DFT results

According to r²SCAN+rVV10, a surface Ru atom (bonded to O and 9 Ru, and to Cl of the adsorbate; 1.1 Å below the adsorbate-free surface's top heavy atom; one of 2 alike) beside intact adsorbed NbCl5 on Ru(0001) slab with an ordered (2×2) overlayer of O adatoms in threefold hcp positions (¼ monolayer) (coverage = 0.99/nm2) has a bond length Ru-O of 2.02 Å, a shortest bond length Ru-Ru of 2.58 Å, a longest bond length Ru-Ru of 2.86 Å and a bond length Ru-Cl (to the adsorbate) of 2.47 Å.